- hexagonal ZnTe (P63mc), uniaxial [11-20] strain of -2%: LDA directionally averaged hole effective mass (harmonic mean) 0.226 m_e, total energy per atom referenced to zero strain 2.235 meV atom⁻¹, uniaxial stress (tension positive) -1.295 GPa [lab value: unstrained ZnTe (F-43m): hole mass = 0.6 m_e (300 K)]
- Ag2AlGaO4 (R-3m): r2SCAN calculated direct band gap 2.716 eV